{"compound": "HCHO* → CH2* + O* on Mo(110) precovered with 2.9 (CH3)3CN/nm²", "system": "lateral cell area: 1.75 nm²", "method": "harmonic transition-state theory on r2SCAN+rVV10//rev-vdW-DF2", "remark": "the same calculation in rev-vdW-DF2 missed its lab check on clean surfaces' barriers; any barrier to entering the layer is left out", "common logarithm of the reaction probability per surface collision from the gas phase at 300 °C, layer blocking not included": 0.0}
{"compound": "reaction Rh(C2H4)2(acac)* → Rh(CH3C(O)CHC(CH2)O)(C2H4)2* + H* on Rh(111) precovered with 6.4 CH3 per nm²", "system": "1.57 nm² cell, acac: acetylacetonate", "method": "harmonic transition-state theory on optB88-vdW//rev-vdW-DF2", "remark": "the same calculation in rev-vdW-DF2 missed its lab check on clean surfaces' barriers; the barrier may be too high, as the path starts above the reactants' lowest state; any barrier to entering the layer is left out; may be too fast, as any rise to the separated fragments isn't counted", "common logarithm of the reaction probability per surface collision from the gas phase at 300 °C, layer blocking not included": -5.2}
{"compound": "CH3CH2I* → CH2CH2I* + H* on Ru(0001) with 2.9 trimethylenemethane units per nm² preadsorbed", "system": "1.02 nm² cell, tmm: trimethylenemethane", "method": "harmonic transition-state theory on RPBE//rev-vdW-DF2", "remark": "further bonds break past the saddle", "common logarithm of the reaction probability per surface collision from the gas phase at 300 °C, layer blocking not included": -25.3}
{"compound": "the reaction Ir(C2H4)2(acac)* → Ir(C2H4)(acac)* + C2H4* on Ir(211) precovered with 4.4 Al per nm²", "system": "1.82 nm² cell, acac: acetylacetonate", "method": "harmonic transition-state theory on r2SCAN+rVV10//rev-vdW-DF2", "remark": "the same calculation in rev-vdW-DF2 missed its lab check on clean surfaces' barriers; DFT didn't follow the whole path; may be too fast, as any rise to the separated fragments isn't counted", "log₁₀ of the surface reaction probability per collision from the gas phase at 300 °C": 0.0}